Computed values

According to WC, TiSn3S6Se2 in R-3m has a calculated electronic band gap of 0.27 eV. At the HISS level, Sr2PtAuGa12 in I4/mmm shows a calculated electronic band gap of 0.00 eV. At the MS2 level, Y2C3N6 in C2/m (+2% uniaxial strain along [010], other dimensions held) shows a calculated electronic band gap of 2.81 eV. According to TM, ordered Hf0.5Zr0.5CoCuZn in P-4m2 has a calculated electronic band gap of 0.00 eV. At the PBEsol level, In2AlAs2Sb in P-3m1 (on the lattice of In2AlP2Sb) shows a calculated electronic band gap of 0.00 eV. At the r2SCAN level, ordered Hf0.5Ti0.5SnS4 in C2/m (+2.4% biaxial strain in the (001) plane) shows a calculated electronic band gap of 0.30 eV. At the r2SCAN level, Hf7AlC2N2 in Pmm2 (-1.5% biaxial strain in the (001) plane) shows a calculated electronic band gap of 0.00 eV. According to r2SCAN, La8Sb3As2S3 in C2/m (-1% uniaxial strain along [001]) has a calculated electronic band gap of 0.00 eV.